We ran r²SCAN on Mg<sub>2</sub>SbN<sub>3</sub> (#15) and found that its volume is 12.7 Å³ per atom.

We ran TM on Ba<sub>2</sub>PtNiS<sub>6</sub> (#225) and found that its computed band gap is 0.00 eV.

We ran vdW-DF-cx on BaVI<sub>4</sub> (#10) and found that its largest spin moment on one atom is 2.820 μB.

When TiTe<sub>3</sub> (#123) ((110) biaxial strain, ε = -1%) is calculated with PBEsol+DMFT, the largest lasting moment of a d shell in the paramagnet is 1.961 μB and the largest instantaneous moment of a d shell is 2.238 μB.

When Zr<sub>6</sub>CoSe<sub>2</sub> (#189) is calculated with SevenNet-l3i5 (machine-learned potential), the shear modulus (Hill average) is 35.72 GPa, the Young's modulus (Hill average) is 95.95 GPa, the elastic constant C11 is 150.9 GPa, the elastic constant C12 is 89.76 GPa, the elastic constant C13 is 77.69 GPa and the elastic constant C33 is 130.4 GPa.

When Ba<sub>3</sub>HfZr<sub>2</sub>As<sub>6</sub> (#12) is calculated with r²SCAN, the volume is 26.9 Å³ per atom.

We ran mTASK on ordered SnMgS<sub>0.5</sub>Se<sub>1.5</sub> (#156) (lattice fixed to that of Pb<sub>2</sub>Mg<sub>2</sub>SSe<sub>3</sub>) and found that its computed smallest direct gap is 2.377 eV.

We ran PET-OMat-S (machine-learned potential) on Co<sub>2</sub>Pt<sub>3</sub>Cu<sub>2</sub> (#160) (remark: without LO-TO splitting) and found that its top optical phonon is 257 cm⁻¹.